{"formula": "CsNa2NbSe4", "sg": "I-42m", "xc": "PBEsol+DMFT", "largest long-lived d-shell local moment in the paramagnetic state [Bohr magnetons]": 0.000, "largest instantaneous d-shell magnetic moment [Bohr magnetons]": 1.657}
{"formula": "Ti6IrCu", "sg": "I4/mmm", "xc": "PBEsol+DMFT", "largest long-lived d-shell local moment in the paramagnetic state [Bohr magnetons]": 0.152, "largest instantaneous d-shell magnetic moment [Bohr magnetons]": 1.670, "quasiparticle mass enhancement": 1.183}
{"formula": "YCu2O4", "sg": "I41/a", "xc": "PBEsol+DMFT", "largest long-lived d-shell local moment in the paramagnetic state [Bohr magnetons]": 0.321, "largest instantaneous d-shell magnetic moment [Bohr magnetons]": 0.864, "quasiparticle mass enhancement": 2.089}
{"formula": "MnCoFe2", "sg": "P4/mmm", "case": "under uniaxial strain of +0.75% in the [001] direction", "xc": "PBEsol+DMFT", "largest long-lived d-shell local moment in the paramagnetic state [Bohr magnetons]": 1.770, "largest instantaneous d-shell magnetic moment [Bohr magnetons]": 2.533}
{"formula": "Y2FeC", "sg": "Immm", "case": "ε_biax = +0.5% in the (001) plane", "xc": "PBEsol+DMFT", "largest long-lived d-shell local moment in the paramagnetic state [Bohr magnetons]": 0.701, "largest instantaneous d-shell magnetic moment [Bohr magnetons]": 1.891, "quasiparticle mass enhancement": 1.664}
{"formula": "manganese aluminum", "sg": "Pm-3m", "case": "under uniaxial strain of -0.75% in the [111] direction", "xc": "PBEsol+DMFT", "largest long-lived d-shell local moment in the paramagnetic state [Bohr magnetons]": 1.950, "largest instantaneous d-shell magnetic moment [Bohr magnetons]": 2.559, "quasiparticle mass enhancement": 4.274}
{"formula": "ScRhSn", "sg": "Pnma", "xc": "PBEsol+DMFT", "largest long-lived d-shell local moment in the paramagnetic state [Bohr magnetons]": 0.031, "largest instantaneous d-shell magnetic moment [Bohr magnetons]": 1.168, "quasiparticle mass enhancement": 1.043}
{"formula": "MnFe3PtNi", "sg": "Pmm2", "case": "at 7.5 GPa", "xc": "PBEsol+DMFT", "largest long-lived d-shell local moment in the paramagnetic state [Bohr magnetons]": 1.839, "largest instantaneous d-shell magnetic moment [Bohr magnetons]": 2.399, "quasiparticle mass enhancement": 3.015}
{"formula": "Co2Pt5Ni3", "sg": "C2/m", "xc": "PBEsol+DMFT", "largest long-lived d-shell local moment in the paramagnetic state [Bohr magnetons]": 1.366, "largest instantaneous d-shell magnetic moment [Bohr magnetons]": 1.827, "quasiparticle mass enhancement": 2.282}
{"formula": "Cr5Ir", "sg": "P4/mmm", "case": "(100)-plane biaxial strain: -3%, cell clamped out of plane", "xc": "PBEsol+DMFT", "largest long-lived d-shell local moment in the paramagnetic state [Bohr magnetons]": 0.665, "largest instantaneous d-shell magnetic moment [Bohr magnetons]": 2.134, "quasiparticle mass enhancement": 1.455}
{"formula": "CoRu5Sn6", "sg": "C2/m", "case": "ε_biax = +1.2% in the (001) plane", "xc": "PBEsol+DMFT", "largest long-lived d-shell local moment in the paramagnetic state [Bohr magnetons]": 0.980, "largest instantaneous d-shell magnetic moment [Bohr magnetons]": 1.572, "quasiparticle mass enhancement": 1.853}
{"formula": "RhCoZnAl", "sg": "F-43m", "xc": "PBEsol+DMFT", "largest long-lived d-shell local moment in the paramagnetic state [Bohr magnetons]": 0.225, "largest instantaneous d-shell magnetic moment [Bohr magnetons]": 1.369, "quasiparticle mass enhancement": 1.447}
{"formula": "PdInSb4", "sg": "P4/mmm", "xc": "PBEsol+DMFT", "largest long-lived d-shell local moment in the paramagnetic state [Bohr magnetons]": 0.020, "largest instantaneous d-shell magnetic moment [Bohr magnetons]": 0.727, "quasiparticle mass enhancement": 1.005}
{"formula": "güggenite (MgCu2O3)", "xc": "PBEsol+DMFT", "largest long-lived d-shell local moment in the paramagnetic state [Bohr magnetons]": 0.854, "largest instantaneous d-shell magnetic moment [Bohr magnetons]": 0.937}
{"formula": "MnAu14Sn", "sg": "P4/mmm", "xc": "PBEsol+DMFT", "largest long-lived d-shell local moment in the paramagnetic state [Bohr magnetons]": 3.895, "largest instantaneous d-shell magnetic moment [Bohr magnetons]": 3.964}
{"formula": "CoNiAs", "sg": "P4/nmm", "xc": "PBEsol+DMFT", "largest long-lived d-shell local moment in the paramagnetic state [Bohr magnetons]": 0.088, "largest instantaneous d-shell magnetic moment [Bohr magnetons]": 1.392, "quasiparticle mass enhancement": 1.442}